DFT results

* orthorhombic CuRbSe (Pnma, #62): r²SCAN+rVV10 E_form -0.8 eV atom⁻¹
* Y11Al2Ge8 (I4/mmm): HSE06 calculated band gap 0.0 eV
* trigonal IP2STi3 (P3m1, #156), (0001) face: r²SCAN+D4 specific surface energy 0.2 J/m2
* monoclinic AgGaTe3Zn (Cm, #8): r²SCAN+rVV10 calculated density 5.87 g cm⁻³, energy relative to competing phases 17 meV per atom, E_coh per atom 2.93 eV atom⁻¹
* Ba2ThZrO6 (P21/c): HSE06 magnetic moment 0.0 μ_B/atom
* orthorhombic Ge4Sc5 (Pnma, #62), (010) face: r2SCAN work function 4.9 eV
* triclinic Al7BO28TiV7 (P1, #1): HSE06 calculated direct gap E_g^dir 2.49 eV, calculated density 3.65 g cm⁻³, energy relative to competing phases 73 meV per atom
* tetragonal As4Hf3Si4Ta (P4mm, #99): r2SCAN mean atomic volume 17 A^3/atom
* tetragonal Cu3PTe4 (I-42m, #121), (111) face: r²SCAN+rVV10 specific surface energy 0.5 J/m2
* In7Ga8Al16IrO48 (P1): HSE06 magnetic moment 0.0 μ_B/atom
* triclinic P2S39Se40Si39 (P1, #1): vdW-DF3-opt2 E_form -0.5 eV atom⁻¹
* cubic HgIr2Se4 (Fd-3m, #227): r2SCAN E_form -0.4 eV atom⁻¹